{"formula": "MoS2Se2W", "sg": "No. 156", "xc": "LDA (VWN)", "remark": "doubtful: it includes the strain energy of another functional's geometry", "energy of mixing from WMoSe4 and WMoS4 in the P-6m2 structure [meV/atom]": 4.364}